Fe3CrV4O16 (C2); r²SCAN+U; compression modulus: 151 GPa
2H-CdI2 (P-3m1); r²SCAN+rVV10; compression modulus: 19 GPa [measured: bulk modulus = 18.04 GPa (CdI2 type, 298 K, isothermal, Hill average from single-crystal constants, Brillouin scattering)]